{"formula": "H2O/2OH defect from one additional water molecule in amorphous In-Ga-Zn-O (cation composition 2:1:2)", "case": "at a site beside a void where it rests at charge 0 as two hydroxyls, with O bonded to In at 2.10 Å, In at 2.12 Å, and O bonded to Zn at 2.06 Å, Zn at 2.16 Å, In at 2.32 Å, Fermi level at the conduction band minimum, against water vapour", "xc": "hybrid DFT (HSE06)", "remark": "a learned potential made the glass; not checked against measurements, and a related check on crystals missed; without dispersion; one site in one model; includes a lasting rearrangement of the glass", "defect formation energy, q = 0 [eV]": -1.16}
{"formula": "antipolar Pbca phase of HfO2 with Sm substituted on 12.5% of the cation sites and 3.12% of the O sites vacant for charge compensation", "case": "relaxed lattice parameters and positions (zero stress), one Hf28Sm4O62 SQS, no configurational averaging", "xc": "r²SCAN+rVV10", "mean net Bader charge of Sm [e]": 2.21, "mean net Bader charge of Hf [e]": 2.72, "mean net Bader charge of O [e]": -1.37}